Simulation summary

[RPBE ΔSCF on r2SCAN+rVV10 geometries] O-terminated TiN(111) (1 ML of O on the sites of the next N layer, with H on one third of the O atoms), F atom (in C4HF5, which has no bond to the surface; bonded to C; F-C 1.32 Å; one of 4 alike) of reacted hexafluorobutadiene (split into C4HF5 (with H from the slab, with no bond to the surface) and HF (with H from the slab, with no bond to the surface)), θ = 1.08 nm⁻² (remark: not checked against measurements; an idealized termination; other products may be lower): core-level F 1s binding-energy shift (relative to F bonded to C in gaseous C4F6, F-C 1.31 Å, after adding the adsorbate-free surface's work function) = -3.62 eV
[harmonic transition-state theory on r2SCAN+rVV10//rev-vdW-DF2] elementary step CH₃CH(CH₃)OH* ⟶ CH₃CH(CH₃)O* + H* on a Ru(0001) surface precovered with 2,4-dimethylpentadienyl (C7H11) at 1.3 nm⁻², 1.59 nm² cell, dmpd: 2,4-dimethylpentadienyl (remark: the same calculation in rev-vdW-DF2 missed its lab check on clean surfaces' barriers; any barrier to entering the layer is left out; may be too fast, as any rise to the separated fragments isn't counted): log10 of the reaction probability per collision from the gas (300 °C, if the layer doesn't block it) = -0.1
[ωB97M-V/SMD//B3LYP-D4] INT2 structure on the aqueous-phase pathway for Si–Ge scission of Si(GeH₃)(OH)₂-GeH₃ (a molecular model of SiGe) by the OH⁻ anion, 6 further explicit waters, etchant at 1 mol/L, associative path; at this point: with the bond broken and a new group on the center: intrinsic atomic orbital charge on the central Si = 1.55 e, intrinsic atomic orbital charge on the leaving Ge = -0.39 e
[DD-r2SCAN] AlN, zirconium replacing aluminum paired with scandium replacing aluminum, charge-state-specific ground-state geometry (remark: not checked against measurements): relaxation volume (charge -1, Fermi level at the valence band top) = 17.7 Å³, relaxation volume (charge -1, Fermi level at the conduction band bottom) = 10.7 Å³, slope of the formation energy with tensile biaxial strain in the (001) plane (charge -1, Fermi level at the valence band top) = -644 meV/%, slope of the formation energy with tensile strain under uniaxial stress along [100] (charge -1, Fermi level at the valence band top, minimum over orientations) = -232 meV/%, slope of the formation energy with tensile strain under uniaxial stress along [100] (charge -1, Fermi level at the valence band top, maximum over orientations) = -228 meV/%